First-principles data

We ran LDA on Fe2Pt [Fd-3m] (spins up-up-down-down) and found that its mean density of states in a window of roughly ±0.2 eV centred on E_F is 1.525 states/eV per atom, its maximum local spin moment is 1.809 μB and its relative energy ΔE (FM start = 0) is 149.7 meV per Fe atom.
We ran PBEsol+DMFT on the manganese phosphide Mn4P3 [C2/m, No. 12] (at the lattice parameters of Mn4As3) and found that its max. long-lived d moment (PM state) is 2.651 μB and its max. instantaneous d moment is 3.038 μB.
We ran mBEEF on CdGa4Sb4Se [R3m, No. 160] (remark: doubtful: the gap is so narrow that the bands may be inverted) and found that its directional harmonic mean hole mass ⟨1/m_h*⟩⁻¹ is 0.049 m₀.
We ran LDA on Ga6N2P3Sb [Pm, No. 6] and found that its mean density of states in a window of roughly ±0.4 eV centred on E_F is 0.095 states/eV per atom.
When C3H5ClN2S [P21/c, No. 14] is calculated with rVV10 (remark: doubtful), the directional harmonic mean hole mass ⟨1/m_h*⟩⁻¹ is 4.243 m₀.
When Pb5CdS3Te3 [P3m1] is calculated with PBEsol, the atomic volume is 28.2 Å³/atom.
We ran r2SCAN on the magnesium manganese carbide MgMn2C [R3m, No. 160] and found that its C12 is 75.27 GPa, its C13 is 31.32 GPa, its C33 is 197.7 GPa, its C44 is 62.78 GPa, its maximum local spin moment is 2.609 μB and its ν (Hill average) is 0.203.
When the barium rhenium fluoride BaReF6 [R-3m, No. 166] is calculated with PBEsol, the lowest Γ-point phonon frequency excluding acoustic modes (imaginary reported as negative) is -37.94 cm-1.
We ran mBJ on chalcopyrite ZnSiP2 [I-42d] (+1.6% biaxial strain in the (001) plane, other dimensions held) and found that its directional harmonic mean hole mass ⟨1/m_h*⟩⁻¹ is 0.377 m₀. As measured, unstrained ZnSiP2 (I-42d) has a hole mass of 0.4 m_e (300 K, Hall effect).
We ran r2SCAN on the palladium germanide Pd2Ge [P63/mmc, No. 194] (at the lattice parameters of Pd2Sn) and found that its avg. NN distance r_NN is 2.690 Å and its mean distance between the germanium site and the 11 closest atoms is 2.853 Å.
We ran r2SCAN on TiVWCo9 intermetallic [R3m, No. 160] (under biaxial strain of -3.6% in the (11-20) plane) and found that its out-of-plane strain ε_⊥ for the (11-20) orientation is 3.137 %.
When hafnon (hafnium orthosilicate) (+1% [001] uniaxial strain, lateral dimensions fixed) is calculated with AM05 (remark: doubtful), the electron band mass is 3.03 m₀.